Q: What does DFT-LDA give for arsenic substituting for selenium in tetragonal S2 Se1 Te1 Zn4 (space group I$\bar{4}$) (substitution level 1/5) (remark: doubtful: the moment doesn't fit the electron count, so bands are partly filled on this k-mesh)?
A: The net spin moment of the cell is 0.856 μB and the largest spin moment on one atom is 0.144 μB.

Task: estimate the HSE06 hybrid DFT result for tellurium substituting for zinc in LiNbO3-type zinc metastannate (substitution level 1/8) (remark: doubtful: it includes the strain energy of another functional's geometry).
Answer: substitution energy 6.67 eV

Task: estimate the r2SCAN+rVV10 result for monoclinic Al1 Mo6 Ti1 (space group C2/m).
Answer: density of states within about 0.4 eV of the Fermi level 0.691 states/eV per atom

Q: What does r2SCAN meta-GGA give for the (11$\bar{2}$0) surface of rhombohedral Hg1 S2 Te3 Zn4 (space group R3m) (thickness t = 6.2 Å)?
A: The ionization potential is 5.63 eV.

Task: estimate the rMS-RPBEl result for the (100) surface of monoclinic Ga1 Pd2 Sr2 (space group C2/c) (thickness t = 9.8 Å).
Answer: work function 2.44 eV

Q: What does r2SCAN meta-GGA give for tetragonal Cd1 Pd5 (space group P4/mmm)?
A: The density of states within about 0.4 eV of the Fermi level is 1.166 states/eV per atom.

Q: What does PET-OMat-S (machine-learned potential) give for RhCu2Al3 (space group P-3m1)?
A: The elastic constant C44 is 46.04 GPa, the Poisson's ratio (Hill average) is 0.335, the longitudinal speed of sound in a polycrystal is 5.719 km/s, the transverse speed of sound in a polycrystal is 2.852 km/s and the elastic Debye temperature is 401.5 K.

Q: What does HSE06 hybrid DFT give for a neutral interstitial hydrogen atom in hexagonal Mg14 Sn1 Y1 (space group P$\bar{6}$m2) (32-atom supercell)?
A: The density of states within about 0.4 eV of the Fermi level is 0.399 states/eV per atom.